Relaxed structures from a DFT study of Si3H8 adsorbed on Si-terminated IrSi(011) (axes b < a < c) precovered with 7.6 Cl per nm²

They can include metastable forms and reference structures, such as a clean host or a free molecule. Learned potentials proposed many of the starting structures, and made any amorphous part.

A slab (Cl12H8Ir48Si51), relaxed in rev-vdW-DF2 with the first 48 atoms held:
119
Lattice="13.176 0 0 -5.5698 11.9409 0 0 0 27.5" pbc="T T F"
Si 6.923 2.416 6
Si -0.296 2.818 6
Si 2.237 5.401 6
Si 8.194 5.803 6
Si -2.449 8.386 6
Si 3.507 8.788 6
Si 6.04 11.371 6
Si -1.179 11.774 6
Ir 0.398 0.6 6.788
Ir 4.62 2.107 6.788
Ir 8.888 3.585 6.788
Ir -0.066 5.092 6.788
Ir 4.201 6.571 6.788
Ir 8.423 8.078 6.788
Ir -0.485 9.556 6.788
Ir 3.737 11.063 6.788
Ir 6.696 0.194 7.05
Ir 10.963 1.672 7.05
Ir 2.009 3.179 7.05
Ir 6.277 4.657 7.05
Ir -2.677 6.164 7.05
Ir 1.59 7.643 7.05
Ir 5.812 9.15 7.05
Ir -3.096 10.628 7.05
Si 2.703 0.961 7.837
Si 8.66 1.364 7.837
Si 11.193 3.947 7.837
Si 3.973 4.349 7.837
Si 6.506 6.932 7.837
Si -0.713 7.334 7.837
Si 1.82 9.917 7.837
Si 7.777 10.319 7.837
Si 12.434 0.724 8.916
Si 5.215 1.126 8.916
Si 7.747 3.709 8.916
Si 0.528 4.111 8.916
Si 3.061 6.694 8.916
Si 9.018 7.096 8.916
Si -1.625 9.68 8.916
Si 4.331 10.082 8.916
Ir 10.131 0.415 9.704
Ir 1.222 1.894 9.704
Ir 5.444 3.401 9.704
Ir 9.712 4.879 9.704
Ir 0.758 6.386 9.704
Ir 5.025 7.864 9.704
Ir -3.929 9.371 9.704
Ir 0.339 10.849 9.704
Ir -1.377 2.971 9.88
Ir 2.832 4.487 9.879
Ir 2.427 8.941 9.879
Ir 6.636 10.457 9.88
Ir 7.524 1.516 9.979
Ir 7.126 5.968 9.979
Ir -1.848 7.488 9.984
Ir -2.247 11.939 9.983
Si 3.524 2.28 10.733
Si 9.506 2.665 10.737
Si -1.186 5.264 10.742
Si 4.83 5.63 10.738
Si 7.327 8.249 10.737
Si 0.136 8.635 10.734
Si 2.619 11.235 10.74
Si -4.543 11.599 10.741
Si 6.096 2.525 11.849
Si 0.123 2.104 11.896
Si 8.647 5.099 11.851
Si 1.412 5.48 11.897
Si 3.928 8.075 11.897
Si -3.28 8.496 11.851
Si -0.729 11.066 11.85
Si 5.216 11.45 11.897
Ir 10.977 1.831 12.454
Ir 2.147 3.259 12.452
Ir 1.604 7.801 12.454
Ir 5.95 9.23 12.455
Ir 6.802 0.305 12.639
Ir 6.334 4.8 12.638
Ir -2.572 6.276 12.648
Ir -3.041 10.77 12.644
Ir -0.512 4.309 12.725
Ir 3.681 5.835 12.722
Ir 3.29 10.28 12.724
Ir 7.483 11.806 12.725
Ir 4.166 1.385 12.858
Ir 8.429 2.872 12.864
Ir 7.971 7.36 12.864
Ir -0.946 8.839 12.86
Si 9.139 0.612 13.614
Si 1.819 1.079 13.614
Si -0.232 6.582 13.616
Si 5.623 7.048 13.614
Si 4.24 3.67 13.655
Si 10.468 3.899 13.667
Si 8.04 9.643 13.666
Si 1.094 9.868 13.664
Cl 5.55 0.636 14.733
Cl 7.159 3.816 14.737
Cl 9.353 6.606 14.745
Cl -2.212 9.767 14.736
Cl 9.456 0.429 15.648
Cl 1.524 1.298 15.65
Cl 4.033 3.848 15.706
Cl 10.712 3.784 15.716
Cl 0.079 6.409 15.651
Cl 5.338 7.247 15.651
Cl 1.335 9.767 15.715
Cl 7.838 9.827 15.716
H -1.467 11.466 17.023
H 6.889 1.966 17.074
Si 6.599 2.508 18.435
H 6.756 3.994 18.398
H 3.411 2.768 18.502
Si -1.559 11.596 18.507
H -2.921 11.159 18.939
Si 4.442 1.877 19.12
H -0.545 10.688 19.123
H 7.604 1.942 19.384
H 4.337 2.024 20.606

A slab (Cl12H8Ir48Si51), relaxed in rev-vdW-DF2 with the first 48 atoms held:
119
Lattice="13.176 0 0 -5.5698 11.9409 0 0 0 27.5" pbc="T T F"
Si 6.923 2.416 6
Si -0.296 2.818 6
Si 2.237 5.401 6
Si 8.194 5.803 6
Si -2.449 8.386 6
Si 3.507 8.788 6
Si 6.04 11.371 6
Si -1.179 11.774 6
Ir 0.398 0.6 6.788
Ir 4.62 2.107 6.788
Ir 8.888 3.585 6.788
Ir -0.066 5.092 6.788
Ir 4.201 6.571 6.788
Ir 8.423 8.078 6.788
Ir -0.485 9.556 6.788
Ir 3.737 11.063 6.788
Ir 6.696 0.194 7.05
Ir 10.963 1.672 7.05
Ir 2.009 3.179 7.05
Ir 6.277 4.657 7.05
Ir -2.677 6.164 7.05
Ir 1.59 7.643 7.05
Ir 5.812 9.15 7.05
Ir -3.096 10.628 7.05
Si 2.703 0.961 7.837
Si 8.66 1.364 7.837
Si 11.193 3.947 7.837
Si 3.973 4.349 7.837
Si 6.506 6.932 7.837
Si -0.713 7.334 7.837
Si 1.82 9.917 7.837
Si 7.777 10.319 7.837
Si 12.434 0.724 8.916
Si 5.215 1.126 8.916
Si 7.747 3.709 8.916
Si 0.528 4.111 8.916
Si 3.061 6.694 8.916
Si 9.018 7.096 8.916
Si -1.625 9.68 8.916
Si 4.331 10.082 8.916
Ir 10.131 0.415 9.704
Ir 1.222 1.894 9.704
Ir 5.444 3.401 9.704
Ir 9.712 4.879 9.704
Ir 0.758 6.386 9.704
Ir 5.025 7.864 9.704
Ir -3.929 9.371 9.704
Ir 0.339 10.849 9.704
Ir -1.376 2.97 9.88
Ir 2.832 4.487 9.88
Ir 2.427 8.94 9.878
Ir 6.635 10.456 9.879
Ir 7.524 1.517 9.98
Ir 7.125 5.967 9.982
Ir -1.848 7.488 9.984
Ir -2.248 11.939 9.982
Si 3.522 2.282 10.731
Si 9.509 2.663 10.734
Si -1.184 5.263 10.742
Si 4.83 5.629 10.741
Si 7.326 8.25 10.734
Si 0.137 8.635 10.73
Si 2.619 11.234 10.738
Si -4.545 11.6 10.74
Si 6.092 2.524 11.849
Si 8.641 5.093 11.849
Si -3.286 8.489 11.849
Si -0.732 11.062 11.848
Si 0.121 2.099 11.9
Si 1.41 5.473 11.899
Si 3.924 8.069 11.897
Si 5.213 11.446 11.899
Ir 1.6 7.796 12.449
Ir 10.974 1.825 12.456
Ir 2.144 3.252 12.454
Ir 5.947 9.225 12.452
Ir 6.798 0.3 12.634
Ir 6.33 4.796 12.645
Ir -2.576 6.269 12.64
Ir -3.044 10.763 12.633
Ir -0.514 4.306 12.726
Ir 3.677 5.83 12.723
Ir 3.287 10.274 12.721
Ir 7.481 11.801 12.725
Ir 4.168 1.38 12.848
Ir -0.953 8.836 12.849
Ir 8.424 2.868 12.857
Ir 7.966 7.351 12.858
Si 9.127 0.608 13.61
Si 1.826 1.065 13.608
Si -0.242 6.582 13.61
Si 5.618 7.044 13.615
Si 4.235 3.664 13.661
Si 10.464 3.893 13.663
Si 8.037 9.635 13.662
Si 1.09 9.862 13.658
Cl 5.553 0.635 14.733
Cl 7.163 3.805 14.741
Cl 9.353 6.603 14.739
Cl -2.211 9.777 14.733
Cl 5.325 7.253 15.649
Cl 9.383 0.446 15.651
Cl 1.608 1.224 15.654
Cl 4.036 3.837 15.71
Cl 10.713 3.781 15.714
Cl 0.035 6.446 15.651
Cl 1.335 9.753 15.706
Cl 7.838 9.806 15.711
H 12.073 0.642 17.03
H 0.97 3.909 17.031
Si 12.103 0.633 18.52
Si 0.987 3.892 18.522
H 11.02 3.597 18.888
H 2.2 3.144 18.971
H 1.082 5.3 19.016
H -5.443 11.8 18.964
H 5.306 11.88 19.019
Si -0.945 2.832 19.324
H -0.927 2.82 20.821

A slab (Cl12H8Ir48Si51), relaxed in rev-vdW-DF2 with the first 48 atoms held:
119
Lattice="13.176 0 0 -5.5698 11.9409 0 0 0 27.5" pbc="T T F"
Si 6.923 2.416 6
Si -0.296 2.818 6
Si 2.237 5.401 6
Si 8.194 5.803 6
Si -2.449 8.386 6
Si 3.507 8.788 6
Si 6.04 11.371 6
Si -1.179 11.774 6
Ir 0.398 0.6 6.788
Ir 4.62 2.107 6.788
Ir 8.888 3.585 6.788
Ir -0.066 5.092 6.788
Ir 4.201 6.571 6.788
Ir 8.423 8.078 6.788
Ir -0.485 9.556 6.788
Ir 3.737 11.063 6.788
Ir 6.696 0.194 7.05
Ir 10.963 1.672 7.05
Ir 2.009 3.179 7.05
Ir 6.277 4.657 7.05
Ir -2.677 6.164 7.05
Ir 1.59 7.643 7.05
Ir 5.812 9.15 7.05
Ir -3.096 10.628 7.05
Si 2.703 0.961 7.837
Si 8.66 1.364 7.837
Si 11.193 3.947 7.837
Si 3.973 4.349 7.837
Si 6.506 6.932 7.837
Si -0.713 7.334 7.837
Si 1.82 9.917 7.837
Si 7.777 10.319 7.837
Si 12.434 0.724 8.916
Si 5.215 1.126 8.916
Si 7.747 3.709 8.916
Si 0.528 4.111 8.916
Si 3.061 6.694 8.916
Si 9.018 7.096 8.916
Si -1.625 9.68 8.916
Si 4.331 10.082 8.916
Ir 10.131 0.415 9.704
Ir 1.222 1.894 9.704
Ir 5.444 3.401 9.704
Ir 9.712 4.879 9.704
Ir 0.758 6.386 9.704
Ir 5.025 7.864 9.704
Ir -3.929 9.371 9.704
Ir 0.339 10.849 9.704
Ir -1.376 2.976 9.892
Ir 7.126 5.962 9.884
Ir 2.424 8.943 9.938
Ir 6.647 10.463 9.889
Ir 3.319 0.013 9.999
Ir 7.539 1.518 9.979
Ir 2.845 4.509 9.996
Ir -1.84 7.481 9.97
Si -1.171 5.242 10.747
Si 4.863 5.649 10.71
Si 7.325 8.228 10.719
Si 0.143 8.632 10.75
Si 2.623 11.246 10.734
Si 3.509 2.304 10.765
Si 9.514 2.644 10.793
Si -4.551 11.599 10.754
Si 1.376 5.453 11.818
Si -3.316 8.454 11.826
Si -0.735 11.046 11.835
Si 0.129 2.078 11.866
Si 6.123 2.5 11.859
Si 8.557 5.003 11.857
Si 3.936 8.047 11.859
Si 5.219 11.445 11.893
Ir 5.941 9.206 12.445
Ir 10.981 1.838 12.527
Ir 6.259 4.817 12.488
Ir 1.617 7.751 12.543
Ir 6.793 0.253 12.635
Ir 2.097 3.246 12.633
Ir -2.614 6.218 12.557
Ir -3.055 10.72 12.595
Ir 3.647 5.796 12.746
Ir 3.286 10.248 12.697
Ir 4.166 1.322 12.791
Ir -0.496 4.354 12.835
Ir 7.959 7.306 12.821
Ir -0.994 8.803 12.808
Ir 7.482 11.795 12.758
Ir 8.35 2.787 13.133
Si 10.424 3.945 13.496
Si 1.88 0.939 13.647
Si 4.397 3.645 13.629
Si 5.676 6.979 13.615
Si 8.026 9.589 13.638
Si 1.048 9.89 13.627
Si 9.175 0.535 13.65
Si -0.403 6.625 13.664
H 7.097 2.603 14.175
Cl 5.513 0.601 14.729
Cl 9.328 6.518 14.724
Cl 2.454 6.734 14.658
Cl -2.257 9.723 14.71
Cl 0.876 3.636 14.764
H 10.929 4.202 15.136
Si 8.072 3.291 15.577
Cl 9.488 0.1 15.673
Cl 2.014 0.834 15.72
Cl 4.439 3.658 15.706
Cl -0.564 6.625 15.745
Cl 5.561 7.143 15.676
Cl 1.218 9.762 15.69
Cl 7.805 9.778 15.691
H 7.328 4.564 15.772
H 12.236 1.263 15.968
H 7.43 2.22 16.393
Si 10.222 3.674 16.453
Si 11.799 2.063 17.138
H 10.247 4.908 17.301
H -0.235 2.81 17.746
H 11.147 1.208 18.173

A slab (Cl12H8Ir48Si51), relaxed in rev-vdW-DF2 with the first 48 atoms held:
119
Lattice="13.176 0 0 -5.5698 11.9409 0 0 0 27.5" pbc="T T F"
Si 6.923 2.416 6
Si -0.296 2.818 6
Si 2.237 5.401 6
Si 8.194 5.803 6
Si -2.449 8.386 6
Si 3.507 8.788 6
Si 6.04 11.371 6
Si -1.179 11.774 6
Ir 0.398 0.6 6.788
Ir 4.62 2.107 6.788
Ir 8.888 3.585 6.788
Ir -0.066 5.092 6.788
Ir 4.201 6.571 6.788
Ir 8.423 8.078 6.788
Ir -0.485 9.556 6.788
Ir 3.737 11.063 6.788
Ir 6.696 0.194 7.05
Ir 10.963 1.672 7.05
Ir 2.009 3.179 7.05
Ir 6.277 4.657 7.05
Ir -2.677 6.164 7.05
Ir 1.59 7.643 7.05
Ir 5.812 9.15 7.05
Ir -3.096 10.628 7.05
Si 2.703 0.961 7.837
Si 8.66 1.364 7.837
Si 11.193 3.947 7.837
Si 3.973 4.349 7.837
Si 6.506 6.932 7.837
Si -0.713 7.334 7.837
Si 1.82 9.917 7.837
Si 7.777 10.319 7.837
Si 12.434 0.724 8.916
Si 5.215 1.126 8.916
Si 7.747 3.709 8.916
Si 0.528 4.111 8.916
Si 3.061 6.694 8.916
Si 9.018 7.096 8.916
Si -1.625 9.68 8.916
Si 4.331 10.082 8.916
Ir 10.131 0.415 9.704
Ir 1.222 1.894 9.704
Ir 5.444 3.401 9.704
Ir 9.712 4.879 9.704
Ir 0.758 6.386 9.704
Ir 5.025 7.864 9.704
Ir -3.929 9.371 9.704
Ir 0.339 10.849 9.704
Ir -1.377 2.971 9.88
Ir 2.832 4.487 9.879
Ir 2.427 8.941 9.879
Ir 6.636 10.456 9.88
Ir 7.524 1.516 9.979
Ir 7.125 5.968 9.979
Ir -1.848 7.488 9.983
Ir -2.248 11.938 9.983
Si 3.524 2.28 10.733
Si 9.506 2.665 10.736
Si -1.186 5.264 10.742
Si 4.83 5.63 10.738
Si 7.328 8.249 10.737
Si 0.136 8.635 10.734
Si 2.619 11.235 10.739
Si -4.543 11.599 10.741
Si 6.095 2.525 11.849
Si 0.123 2.104 11.896
Si 8.647 5.099 11.851
Si 1.412 5.479 11.897
Si 3.927 8.074 11.897
Si -3.28 8.496 11.851
Si -0.729 11.066 11.85
Si 5.216 11.449 11.896
Ir 10.977 1.831 12.453
Ir 2.147 3.259 12.452
Ir 1.604 7.801 12.453
Ir 5.95 9.229 12.455
Ir 6.802 0.305 12.639
Ir 6.334 4.8 12.637
Ir -2.572 6.276 12.648
Ir -3.041 10.769 12.644
Ir -0.512 4.309 12.725
Ir 3.681 5.835 12.722
Ir 3.29 10.279 12.723
Ir 7.483 11.806 12.724
Ir 4.165 1.385 12.858
Ir 8.429 2.872 12.865
Ir 7.971 7.36 12.865
Ir -0.946 8.839 12.86
Si 9.14 0.611 13.613
Si 1.819 1.079 13.615
Si -0.233 6.581 13.616
Si 5.623 7.047 13.614
Si 4.24 3.67 13.656
Si 10.468 3.899 13.667
Si 8.04 9.642 13.666
Si 1.094 9.868 13.664
Cl 5.549 0.635 14.732
Cl 7.159 3.817 14.736
Cl 9.353 6.606 14.745
Cl -2.212 9.767 14.736
Cl 9.465 0.424 15.645
Cl 1.523 1.298 15.65
Cl 4.035 3.844 15.708
Cl 10.712 3.783 15.716
Cl 0.078 6.409 15.651
Cl 5.338 7.246 15.651
Cl 1.336 9.767 15.715
Cl 7.837 9.827 15.716
H 6.938 1.954 17.039
H -1.483 11.49 17.025
Si 6.687 2.479 18.415
H 6.867 3.963 18.397
H 3.506 2.781 18.544
Si -1.507 11.601 18.513
H -2.851 11.167 19
Si 4.536 1.871 19.136
H -0.472 10.677 19.07
H 7.705 1.881 19.332
H 4.462 2.006 20.625

A slab (Cl12H8Ir48Si51), relaxed in rev-vdW-DF2 with the first 48 atoms held:
119
Lattice="13.176 0 0 -5.5698 11.9409 0 0 0 27.5" pbc="T T F"
Si 6.923 2.416 6
Si -0.296 2.818 6
Si 2.237 5.401 6
Si 8.194 5.803 6
Si -2.449 8.386 6
Si 3.507 8.788 6
Si 6.04 11.371 6
Si -1.179 11.774 6
Ir 0.398 0.6 6.788
Ir 4.62 2.107 6.788
Ir 8.888 3.585 6.788
Ir -0.066 5.092 6.788
Ir 4.201 6.571 6.788
Ir 8.423 8.078 6.788
Ir -0.485 9.556 6.788
Ir 3.737 11.063 6.788
Ir 6.696 0.194 7.05
Ir 10.963 1.672 7.05
Ir 2.009 3.179 7.05
Ir 6.277 4.657 7.05
Ir -2.677 6.164 7.05
Ir 1.59 7.643 7.05
Ir 5.812 9.15 7.05
Ir -3.096 10.628 7.05
Si 2.703 0.961 7.837
Si 8.66 1.364 7.837
Si 11.193 3.947 7.837
Si 3.973 4.349 7.837
Si 6.506 6.932 7.837
Si -0.713 7.334 7.837
Si 1.82 9.917 7.837
Si 7.777 10.319 7.837
Si 12.434 0.724 8.916
Si 5.215 1.126 8.916
Si 7.747 3.709 8.916
Si 0.528 4.111 8.916
Si 3.061 6.694 8.916
Si 9.018 7.096 8.916
Si -1.625 9.68 8.916
Si 4.331 10.082 8.916
Ir 10.131 0.415 9.704
Ir 1.222 1.894 9.704
Ir 5.444 3.401 9.704
Ir 9.712 4.879 9.704
Ir 0.758 6.386 9.704
Ir 5.025 7.864 9.704
Ir -3.929 9.371 9.704
Ir 0.339 10.849 9.704
Ir 7.545 1.53 9.93
Ir -1.372 2.991 9.909
Ir 7.114 5.956 9.871
Ir 6.651 10.455 9.935
Ir -2.259 11.932 9.944
Ir 2.837 4.499 9.965
Ir -1.828 7.492 10
Ir 2.449 8.964 10.006
Si 3.507 2.286 10.743
Si 4.831 5.637 10.725
Si 7.33 8.213 10.75
Si 2.598 11.28 10.748
Si -4.541 11.608 10.742
Si 9.507 2.649 10.782
Si -1.164 5.255 10.755
Si 0.178 8.634 10.756
Si 1.403 5.504 11.832
Si 3.928 8.001 11.83
Si -3.311 8.444 11.826
Si 5.212 11.462 11.848
Si 0.128 2.105 11.86
Si 6.124 2.461 11.885
Si 8.574 5.002 11.854
Si -0.687 11.072 11.876
Ir 6.277 4.777 12.444
Ir 10.974 1.837 12.526
Ir 5.905 9.23 12.481
Ir 6.867 0.276 12.613
Ir 2.121 3.278 12.612
Ir -2.616 6.221 12.578
Ir -3.048 10.737 12.551
Ir 4.177 1.31 12.722
Ir 1.627 7.754 12.652
Ir 3.285 10.224 12.745
Ir 7.49 11.818 12.745
Ir -0.492 4.356 12.829
Ir 3.729 5.829 12.846
Ir 7.955 7.308 12.843
Ir -1.02 8.789 12.761
Ir 8.343 2.789 13.115
Si 10.426 3.947 13.501
Si 1.89 0.948 13.601
Si 4.434 3.573 13.607
Si 8.076 9.604 13.608
Si 1.004 10.002 13.634
Si 9.152 0.565 13.654
Si -0.384 6.638 13.667
Si 5.776 6.778 13.733
H 7.14 2.396 14.166
Cl 4.649 9.414 14.607
Cl 0.91 3.646 14.745
Cl 9.366 6.537 14.746
Cl 2.487 6.744 14.746
Cl -2.228 9.754 14.669
H 10.923 4.204 15.137
Si 8.061 3.316 15.544
Cl 9.397 0.314 15.721
Cl 2.122 0.833 15.665
Cl 4.553 3.43 15.677
H 7.348 4.604 15.694
Cl -0.55 6.65 15.746
Cl 7.871 9.767 15.669
Cl 0.938 10.12 15.701
Cl 5.827 6.758 15.809
H 12.254 1.297 15.962
H 7.37 2.282 16.368
Si 10.205 3.682 16.453
Si 11.813 2.097 17.133
H 10.232 4.923 17.293
H -0.226 2.864 17.723
H 11.193 1.232 18.18

A slab (Cl12H8Ir48Si51), relaxed in rev-vdW-DF2 with the first 48 atoms held:
119
Lattice="13.176 0 0 -5.5698 11.9409 0 0 0 30" pbc="T T F"
Si 6.923 2.416 6
Si -0.296 2.818 6
Si 2.237 5.401 6
Si 8.194 5.803 6
Si -2.449 8.386 6
Si 3.507 8.788 6
Si 6.04 11.371 6
Si -1.179 11.774 6
Ir 0.398 0.6 6.788
Ir 4.62 2.107 6.788
Ir 8.888 3.585 6.788
Ir -0.066 5.092 6.788
Ir 4.201 6.571 6.788
Ir 8.423 8.078 6.788
Ir -0.485 9.556 6.788
Ir 3.737 11.063 6.788
Ir 6.696 0.194 7.05
Ir 10.963 1.672 7.05
Ir 2.009 3.179 7.05
Ir 6.277 4.657 7.05
Ir -2.677 6.164 7.05
Ir 1.59 7.643 7.05
Ir 5.812 9.15 7.05
Ir -3.096 10.628 7.05
Si 2.703 0.961 7.837
Si 8.66 1.364 7.837
Si 11.193 3.947 7.837
Si 3.973 4.349 7.837
Si 6.506 6.932 7.837
Si -0.713 7.334 7.837
Si 1.82 9.917 7.837
Si 7.777 10.319 7.837
Si 12.434 0.724 8.916
Si 5.215 1.126 8.916
Si 7.747 3.709 8.916
Si 0.528 4.111 8.916
Si 3.061 6.694 8.916
Si 9.018 7.096 8.916
Si -1.625 9.68 8.916
Si 4.331 10.082 8.916
Ir 10.131 0.415 9.704
Ir 1.222 1.894 9.704
Ir 5.444 3.401 9.704
Ir 9.712 4.879 9.704
Ir 0.758 6.386 9.704
Ir 5.025 7.864 9.704
Ir -3.929 9.371 9.704
Ir 0.339 10.849 9.704
Ir -1.376 2.972 9.88
Ir 2.833 4.487 9.88
Ir 2.428 8.942 9.88
Ir 6.636 10.457 9.88
Ir 7.525 1.519 9.985
Ir 7.126 5.968 9.983
Ir -1.848 7.489 9.985
Ir -2.247 11.939 9.984
Si 3.524 2.281 10.736
Si 9.509 2.666 10.736
Si -1.185 5.265 10.742
Si 4.831 5.629 10.741
Si 7.328 8.251 10.736
Si 0.136 8.636 10.735
Si 2.618 11.236 10.741
Si -4.542 11.6 10.741
Si 0.124 2.104 11.897
Si 6.093 2.527 11.852
Si 8.645 5.098 11.852
Si 1.412 5.479 11.897
Si 3.927 8.074 11.897
Si -3.28 8.498 11.852
Si -0.728 11.068 11.852
Si 5.215 11.45 11.897
Ir 10.977 1.831 12.454
Ir 2.147 3.26 12.455
Ir 1.605 7.801 12.454
Ir 5.95 9.23 12.454
Ir 6.8 0.305 12.645
Ir 6.334 4.801 12.646
Ir -2.573 6.275 12.646
Ir -3.039 10.771 12.647
Ir -0.512 4.309 12.724
Ir 3.68 5.835 12.723
Ir 3.29 10.279 12.724
Ir 7.483 11.805 12.724
Ir 4.167 1.389 12.861
Ir 8.426 2.869 12.859
Ir 7.971 7.359 12.862
Ir -0.947 8.839 12.859
Si 9.139 0.611 13.614
Si 1.819 1.078 13.614
Si -0.233 6.582 13.615
Si 5.622 7.048 13.614
Si 4.236 3.672 13.665
Si 10.467 3.898 13.665
Si 8.04 9.642 13.664
Si 1.094 9.867 13.663
Cl 5.553 0.64 14.743
Cl 7.164 3.809 14.742
Cl 9.356 6.61 14.744
Cl -2.208 9.779 14.743
Cl 9.451 0.438 15.648
Cl 1.525 1.289 15.648
Cl 5.329 7.259 15.648
Cl 10.722 3.788 15.713
Cl 4.029 3.853 15.713
Cl 0.076 6.407 15.651
Cl 1.342 9.756 15.712
Cl 7.834 9.822 15.713
H -1.007 5.391 18.621
H 1.188 5.395 19.651
Si -0.279 5.476 19.924
H -0.339 8.636 20.212
H -0.667 4.306 20.767
Si -0.781 7.474 21.046
H -2.263 7.577 21.226
H 1.755 7.511 22.963
Si 0.273 7.566 23.139
H -0.075 8.825 23.862
H -0.147 6.402 23.976

A slab (Cl12H8Ir48Si51), relaxed in rev-vdW-DF2 with the first 48 atoms held:
119
Lattice="13.176 0 0 -5.5698 11.9409 0 0 0 30" pbc="T T F"
Si 6.923 2.416 6
Si -0.296 2.818 6
Si 2.237 5.401 6
Si 8.194 5.803 6
Si -2.449 8.386 6
Si 3.507 8.788 6
Si 6.04 11.371 6
Si -1.179 11.774 6
Ir 0.398 0.6 6.788
Ir 4.62 2.107 6.788
Ir 8.888 3.585 6.788
Ir -0.066 5.092 6.788
Ir 4.201 6.571 6.788
Ir 8.423 8.078 6.788
Ir -0.485 9.556 6.788
Ir 3.737 11.063 6.788
Ir 6.696 0.194 7.05
Ir 10.963 1.672 7.05
Ir 2.009 3.179 7.05
Ir 6.277 4.657 7.05
Ir -2.677 6.164 7.05
Ir 1.59 7.643 7.05
Ir 5.812 9.15 7.05
Ir -3.096 10.628 7.05
Si 2.703 0.961 7.837
Si 8.66 1.364 7.837
Si 11.193 3.947 7.837
Si 3.973 4.349 7.837
Si 6.506 6.932 7.837
Si -0.713 7.334 7.837
Si 1.82 9.917 7.837
Si 7.777 10.319 7.837
Si 12.434 0.724 8.916
Si 5.215 1.126 8.916
Si 7.747 3.709 8.916
Si 0.528 4.111 8.916
Si 3.061 6.694 8.916
Si 9.018 7.096 8.916
Si -1.625 9.68 8.916
Si 4.331 10.082 8.916
Ir 10.131 0.415 9.704
Ir 1.222 1.894 9.704
Ir 5.444 3.401 9.704
Ir 9.712 4.879 9.704
Ir 0.758 6.386 9.704
Ir 5.025 7.864 9.704
Ir -3.929 9.371 9.704
Ir 0.339 10.849 9.704
Ir -1.375 2.966 9.882
Ir 2.828 4.49 9.867
Ir 2.43 8.94 9.876
Ir 6.636 10.464 9.882
Ir 7.531 1.523 9.988
Ir 7.129 5.975 10.006
Ir -1.844 7.491 9.987
Ir -2.258 11.935 10.015
Si 3.508 2.296 10.689
Si 9.541 2.644 10.724
Si -1.178 5.255 10.725
Si 4.817 5.635 10.724
Si 7.301 8.28 10.712
Si 0.153 8.623 10.714
Si 2.641 11.223 10.74
Si -4.584 11.606 10.812
Si 6.058 2.49 11.835
Si 8.624 5.037 11.834
Si -3.304 8.462 11.842
Si -0.765 11 11.836
Si 0.086 2.031 11.905
Si 1.386 5.443 11.896
Si 3.927 8.059 11.898
Si 5.238 11.431 11.928
Ir 2.121 3.217 12.413
Ir 1.598 7.769 12.437
Ir 10.934 1.792 12.503
Ir 5.955 9.211 12.486
Ir 6.771 0.252 12.575
Ir 6.285 4.754 12.631
Ir -2.585 6.227 12.598
Ir -0.534 4.256 12.7
Ir 3.651 5.814 12.697
Ir 3.293 10.264 12.739
Ir -3.057 10.705 12.69
Ir 4.141 1.298 12.767
Ir 8.361 2.838 12.78
Ir 7.938 7.24 12.755
Ir -0.974 8.784 12.816
Ir 7.507 11.784 12.92
Si 9.032 0.609 13.637
Si 1.869 1.083 13.632
Si 4.209 3.629 13.6
Si 10.431 3.875 13.642
Si -0.26 6.535 13.589
Si 5.607 7 13.592
Si 8.084 9.519 13.644
Si 1.079 9.823 13.628
Cl 5.511 0.629 14.669
Cl 7.159 3.806 14.709
Cl 9.339 6.576 14.665
H 7.412 11.722 14.728
Cl -2.118 9.77 14.753
H 5.243 10.901 15.32
H 11.452 1.37 15.596
Cl 0.034 6.37 15.629
Cl 5.318 7.206 15.63
Cl 8.721 0.738 15.708
Cl 1.81 1.333 15.699
Cl 4.069 3.819 15.655
Cl 10.575 3.856 15.71
Cl 8.071 9.291 15.727
Cl 1.288 9.716 15.683
Si 6.254 11.89 15.783
H -3.17 10.772 17.884
Si 6.862 11.423 18.016
H 6.343 10.046 18.29
Si -4.086 11.581 18.739
H 11.602 0.447 18.812
H 1.928 1.063 18.756
H -4.052 11.05 20.136
